Calculated properties

crystal, symmetry, case, method, remark, result, experiment
monoclinic Sc4AuSe3 (110), P2/c, 9.8 Å thick film, HISS, doubtful: it includes the strain energy of another functional's geometry, surface energy per unit area 1.10 J/m^2, -
B20 NiSi, P213, "In substituting for Si, 1 in 16", LDA, doubtful: it includes the strain energy of another functional's geometry, ΔE_sub 0.81 eV, -
monoclinic Mo2VS3Se3, Cm, "2D form, layer count 2", rev-vdW-DF2, doubtful, work function φ 5.68 eV, -
W4Mo5, I4/mmm, -, LDA, -, DOS within ~0.2 eV of E_F 0.556 states/eV per atom, -
monoclinic ScGaAl6N8, Pm, -, HSE06, -, calculated widest band gap in the vicinity of the Fermi level 4.972 eV; calculated HOMO-LUMO energy gap ΔE_HL 4.972 eV, -
theta-Al2O3 (100), C2/m, 11.5 Å thick film, PBEsol, -, calculated minimum direct energy gap 4.514 eV, "bulk Al2O3 (α, R-3c): band gap 8.8 eV (direct)"
tetragonal Co2Ni3 (101), I4/mmm, 9.7 Å thick film, r2SCAN+rVV10, doubtful: it includes the strain energy of another functional's geometry, surface energy per unit area 2.93 J/m^2, -
orthorhombic Nb5Ru6Pt (001), Immm, 12.7 Å thick film, r2SCAN, -, surface energy per unit area 2.64 J/m^2, -
tetragonal Ag2CdSiS4 (100), I-42m, 13.8 Å thick film, r2SCAN, -, surface energy per unit area 0.73 J/m^2, -
orthorhombic Ir2Si (001), Pnma, 7.6 Å thick film, N12, -, DOS within ~0.2 eV of E_F 0.655 states/eV per atom, -
Li2O, Pnma, -, HSE06, -, calculated widest band gap in the vicinity of the Fermi level 7.521 eV; calculated HOMO-LUMO energy gap ΔE_HL 7.521 eV, Li2O (Fm-3m): band gap 8.0 eV (single crystal)
hexagonal MoN, P63/mmc, "Na_Mo (site 1 of 2), dopant: Na, 2.78%", r2SCAN+SOC, -, DOS within ~0.4 eV of E_F 0.379 states/eV per atom, -
güggenite (MgCu2O3), -, "P_Mg, dopant: P, 12.5%", HSE06, -, DOS within ~0.4 eV of E_F 0.306 states/eV per atom, -
Hf2Ti4PdSb, Pm, -, r2SCAN, -, bulk modulus B_0 129 GPa, -
Ti2NbSn, P4/mmm, "neutral Ti-on-Sn antisite, 32-atom cell", HSE06, -, DOS within ~0.4 eV of E_F 0.722 states/eV per atom, -
monoclinic BaY2SeS2, C2/m, -, SevenNet-l3i5 (machine-learned potential), -, modulus of rigidity (Hill average) 31.21 GPa; Young's modulus (Voigt–Reuss–Hill average) 80.66 GPa; largest normal-mode wavenumber at the simulation cell's Brillouin-zone center 268.0 cm^-1; enthalpy of mixing ΔH_mix from the P-3m1 end members BaY2S3 and BaY2Se3 -7.426 meV/atom; Poisson's ratio ν_H in the Hill approximation 0.292; v_L (polycrystal) 4.620 km s⁻¹, -